Calculated properties

At the HSE06 level, the scandium self-interstitial (Scᵢ) in ScInSe₂ [R3m] (remark: further charges may be stable) shows a (0/+1) charge transition level above the VBM of 0.40 eV and a (0/+1) charge transition level below the CBM of 0.00 eV.
At the r²SCAN level, a substitutionally disordered alloy of Cu₂Cd₀.₉₁₇Zn₀.₀₈₃GeSe₄ [I4̄2m] shows an energy of mixing of 0.5 meV per atom, a regular-solution interaction parameter of 0.055 eV per shared site, a crystallographic density Dx of 5.64 g cm⁻³ and a relative excess volume V^E/V_Vegard of 0.0 %.